First-principles data

PET-OMat-S (machine-learned potential) gives Cd1 S1 Se2 Te3 Zn5 in No. 6 a shear modulus (Hill average) of 22.18 GPa, a Young's modulus (Hill average) of 57.54 GPa, a Poisson's ratio (Hill average) of 0.297, a longitudinal speed of sound in a polycrystal of 3.841 km/s, a transverse speed of sound in a polycrystal of 2.063 km/s and an elastic Debye temperature of 229.0 K.

MACE-MPA-0 (machine-learned potential) gives Au6 Fe2 Li1 in No. 12 a shear modulus (Hill average) of 27.13 GPa, a Young's modulus (Hill average) of 75.64 GPa, a Poisson's ratio (Hill average) of 0.394, a longitudinal speed of sound in a polycrystal of 3.251 km/s, a transverse speed of sound in a polycrystal of 1.359 km/s and an elastic Debye temperature of 180.4 K.

PET-OMat-S (machine-learned potential) gives Co1 Cu6 Ni1 in No. 123 a shear modulus (Hill average) of 54.56 GPa, a Young's modulus (Hill average) of 146.3 GPa, an elastic constant C11 of 252.8 GPa, an elastic constant C12 of 73.04 GPa, an elastic constant C13 of 135.5 GPa and an elastic constant C33 of 188.0 GPa.

MACE-MPA-0 (machine-learned potential) gives MgGaSiN3 in Cc a shear modulus (Hill average) of 102.9 GPa, a Young's modulus (Hill average) of 254.8 GPa, a Poisson's ratio (Hill average) of 0.238, a longitudinal speed of sound in a polycrystal of 8.563 km/s, a transverse speed of sound in a polycrystal of 5.021 km/s and an elastic Debye temperature of 742.2 K.

GFN1-xTB (tight binding) gives Ag8 Sn1 in No. 139 a shear modulus (Hill average) of 28.21 GPa, a Young's modulus (Hill average) of 78.82 GPa, an elastic constant C11 of 174.7 GPa, an elastic constant C12 of 95.66 GPa, an elastic constant C13 of 113.2 GPa and an elastic constant C33 of 154.2 GPa.

PET-MAD-S 1.6 (machine-learned potential) gives Cd4 S1 Se2 Te1 in No. 160 a shear modulus (Hill average) of 15.42 GPa, a Young's modulus (Hill average) of 41.67 GPa, an elastic constant C11 of 71.10 GPa, an elastic constant C12 of 35.84 GPa, an elastic constant C13 of 31.90 GPa and an elastic constant C33 of 77.55 GPa.

MACE-MPA-0+D3(BJ) (machine-learned potential) predicts that Ga1 In1 S2 Se1 in No. 36 has a shear modulus (Hill average) of 21.36 GPa, a Young's modulus (Hill average) of 54.54 GPa and a Poisson's ratio (Hill average) of 0.277.

PET-OMat-S (machine-learned potential) predicts that Ag3 Al1 Mn2 in No. 99 has a shear modulus (Hill average) of 35.85 GPa, a Young's modulus (Hill average) of 95.01 GPa, an elastic constant C11 of 145.1 GPa, an elastic constant C12 of 47.49 GPa, an elastic constant C13 of 79.90 GPa and an elastic constant C33 of 111.0 GPa.

PET-OMat-S (machine-learned potential) gives Pt1 Rh4 Ti5 in No. 123 a shear modulus (Hill average) of 52.44 GPa, a Young's modulus (Hill average) of 143.7 GPa, an elastic constant C11 of 258.3 GPa, an elastic constant C12 of 125.4 GPa, an elastic constant C13 of 161.2 GPa and an elastic constant C33 of 250.4 GPa.

DFT-PBEsol predicts that As3 Be4 K1 in No. 123 has a shear modulus (Hill average) of 30.26 GPa, a Young's modulus (Hill average) of 75.03 GPa, an elastic constant C11 of 142.1 GPa, an elastic constant C12 of 4.98 GPa and an elastic constant C13 of 20.20 GPa.

MACE-MPA-0 (machine-learned potential) gives Co1 Cu1 Ti1 in No. 107 a shear modulus (Hill average) of 65.66 GPa, a Young's modulus (Hill average) of 174.8 GPa, an elastic constant C11 of 215.4 GPa, an elastic constant C12 of 167.5 GPa, an elastic constant C13 of 120.1 GPa and an elastic constant C33 of 307.5 GPa.

PET-OMat-S (machine-learned potential) gives Hg1 Mg3 S3 Se1 in No. 38 (on the lattice of Cd3HgS3Se) a shear modulus (Hill average) of 17.92 GPa, a Young's modulus (Hill average) of 45.64 GPa, a Poisson's ratio (Hill average) of 0.274, a longitudinal speed of sound in a polycrystal of 4.104 km/s, a transverse speed of sound in a polycrystal of 2.291 km/s and an elastic Debye temperature of 252.2 K.

MACE-MPA-0 (machine-learned potential) gives Co1 Fe2 Ni4 Pt1 in No. 123 a shear modulus (Hill average) of 104.4 GPa, a Young's modulus (Hill average) of 269.7 GPa, an elastic constant C11 of 302.4 GPa, an elastic constant C12 of 178.3 GPa, an elastic constant C13 of 161.3 GPa and an elastic constant C33 of 340.1 GPa.

SevenNet-l3i5 (machine-learned potential) predicts that Ag1 Sn1 U1 in No. 194 has a shear modulus (Hill average) of 40.06 GPa, a Young's modulus (Hill average) of 100.9 GPa, an elastic constant C11 of 130.4 GPa, an elastic constant C12 of 58.02 GPa, an elastic constant C13 of 36.75 GPa and an elastic constant C33 of 112.5 GPa.

PET-OMat-S (machine-learned potential) predicts that Cd2 Pd3 Sc1 in No. 123 has a shear modulus (Hill average) of 28.35 GPa, a Young's modulus (Hill average) of 78.20 GPa, an elastic constant C11 of 124.3 GPa, an elastic constant C12 of 114.4 GPa, an elastic constant C13 of 85.66 GPa and an elastic constant C33 of 149.9 GPa.

rev-vdW-DF2 predicts that InPS in C2/m has a shear modulus (Hill average) of 12.17 GPa, a Young's modulus (Hill average) of 30.68 GPa and a Poisson's ratio (Hill average) of 0.261.

EAM (force field) gives Co2 Cu2 Ni3 in No. 8 a shear modulus (Hill average) of 73.63 GPa, a Young's modulus (Hill average) of 192.4 GPa, a Poisson's ratio (Hill average) of 0.306, a longitudinal speed of sound in a polycrystal of 5.440 km/s, a transverse speed of sound in a polycrystal of 2.875 km/s and an elastic Debye temperature of 427.5 K.

PET-MAD-S 1.6 (machine-learned potential) predicts that Ba1 P2 Ta1 in No. 166 has a shear modulus (Hill average) of 58.13 GPa, a Young's modulus (Hill average) of 143.8 GPa, an elastic constant C11 of 161.3 GPa, an elastic constant C12 of 45.06 GPa, an elastic constant C13 of 59.73 GPa and an elastic constant C33 of 171.0 GPa.

DFT-PBEsol predicts that 4H-SiC in P63mc has a shear modulus (Hill average) of 186.0 GPa, a Young's modulus (Hill average) of 436.1 GPa, an elastic constant C11 of 496.9 GPa, an elastic constant C12 of 113.5 GPa and an elastic constant C13 of 57.29 GPa. In the lab, SiC (P63mc) shows a Young's modulus of 480 GPa (4H, single crystal, 298 K, p-type layer, doubly-clamped beams, resonant beam frequency), a C11 of 507 GPa (4H, single crystal, Brillouin scattering), a C12 of 95 GPa (hexagonal (4H, 6H), single crystal, one value given for both 4H and 6H) and a C13 of 56 GPa (hexagonal (4H, 6H), single crystal, one value given for both 4H and 6H). In the lab, SiC (α, P63mc) shows a shear modulus of 177 GPa (ceramic, sintered).

PET-OMat-S (machine-learned potential) gives Ba1 Bi1 Sb1 Zn1 in No. 139 a shear modulus (Hill average) of 20.53 GPa, a Young's modulus (Hill average) of 51.06 GPa, an elastic constant C11 of 62.08 GPa, an elastic constant C12 of 23.58 GPa, an elastic constant C13 of 21.13 GPa and an elastic constant C33 of 46.53 GPa.

MACE-MPA-0 (machine-learned potential) predicts that Co7 Sn1 in No. 225 has a shear modulus (Hill average) of 76.45 GPa, a Young's modulus (Hill average) of 200.3 GPa, an elastic constant C11 of 231.6 GPa, an elastic constant C12 of 147.9 GPa, an elastic constant C44 of 114.4 GPa and a Poisson's ratio (Hill average) of 0.310.

PET-OMat-S (machine-learned potential) predicts that C3 Si2 V1 in No. 36 has a shear modulus (Hill average) of 95.83 GPa, a Young's modulus (Hill average) of 245.9 GPa, a Poisson's ratio (Hill average) of 0.283, a longitudinal speed of sound in a polycrystal of 9.345 km/s, a transverse speed of sound in a polycrystal of 5.142 km/s and an elastic Debye temperature of 768.9 K.

PET-OMat-S (machine-learned potential) predicts that Be2Cd3Se3Te2 in R3m has a shear modulus (Hill average) of 17.10 GPa, a Young's modulus (Hill average) of 45.57 GPa, an elastic constant C11 of 62.82 GPa, an elastic constant C12 of 31.89 GPa, an elastic constant C13 of 31.73 GPa and an elastic constant C33 of 101.5 GPa.

PET-MAD-S 1.6 (machine-learned potential) predicts that Al2 C2 Ta1 Zr3 in No. 164 has a shear modulus (Hill average) of 98.76 GPa, a Young's modulus (Hill average) of 237.5 GPa, an elastic constant C11 of 267.7 GPa, an elastic constant C12 of 60.00 GPa, an elastic constant C13 of 76.28 GPa and an elastic constant C33 of 238.0 GPa.

SevenNet-l3i5 (machine-learned potential) gives Nb3MoN3 in Immm a shear modulus (Hill average) of 91.45 GPa, a Young's modulus (Hill average) of 248.6 GPa, a Poisson's ratio (Hill average) of 0.359, a longitudinal speed of sound in a polycrystal of 7.059 km/s, a transverse speed of sound in a polycrystal of 3.310 km/s and an elastic Debye temperature of 486.7 K.

PET-OMat-S (machine-learned potential) predicts that Fe5 Mn2 Pt1 in No. 99 has a shear modulus (Hill average) of 64.69 GPa, a Young's modulus (Hill average) of 163.9 GPa, an elastic constant C11 of 174.4 GPa, an elastic constant C12 of 81.00 GPa, an elastic constant C13 of 99.37 GPa and an elastic constant C33 of 148.1 GPa.

GFN1-xTB (tight binding) gives C3 Ge5 in No. 215 a shear modulus (Hill average) of 68.12 GPa, a Young's modulus (Hill average) of 172.0 GPa, an elastic constant C11 of 193.1 GPa, an elastic constant C12 of 84.33 GPa, an elastic constant C44 of 79.20 GPa and a Poisson's ratio (Hill average) of 0.262.

PET-OMat-S (machine-learned potential) gives Al1 Co6 Cu3 In2 in No. 12 a shear modulus (Hill average) of 54.01 GPa, a Young's modulus (Hill average) of 143.2 GPa, a Poisson's ratio (Hill average) of 0.325, a longitudinal speed of sound in a polycrystal of 4.926 km/s, a transverse speed of sound in a polycrystal of 2.507 km/s and an elastic Debye temperature of 356.7 K.

PET-OMAD-S+D3(BJ) (machine-learned potential) predicts that LiHf2N3 in P-3m1 has a shear modulus (Hill average) of 105.5 GPa, a Young's modulus (Hill average) of 259.4 GPa, an elastic constant C11 of 448.6 GPa, an elastic constant C12 of 120.2 GPa, an elastic constant C13 of 45.58 GPa and an elastic constant C33 of 225.8 GPa.

PET-MAD-S 1.6 (machine-learned potential) predicts that As1 Ba2 Cd2 F2 Sb1 in No. 99 has a shear modulus (Hill average) of 23.55 GPa, a Young's modulus (Hill average) of 59.94 GPa, an elastic constant C11 of 94.90 GPa, an elastic constant C12 of 17.31 GPa, an elastic constant C13 of 32.32 GPa and an elastic constant C33 of 51.41 GPa.

PET-OMat-S (machine-learned potential) gives Mg1 Rh2 Si2 Zn3 in No. 156 a shear modulus (Hill average) of 63.71 GPa, a Young's modulus (Hill average) of 161.5 GPa, an elastic constant C11 of 235.7 GPa, an elastic constant C12 of 109.5 GPa, an elastic constant C13 of 50.72 GPa and an elastic constant C33 of 175.7 GPa.

PET-OMat-S (machine-learned potential) predicts that Al3 Rh2 W1 in No. 123 has a shear modulus (Hill average) of 77.82 GPa, a Young's modulus (Hill average) of 205.3 GPa, an elastic constant C11 of 271.0 GPa, an elastic constant C12 of 163.2 GPa, an elastic constant C13 of 150.3 GPa and an elastic constant C33 of 238.0 GPa.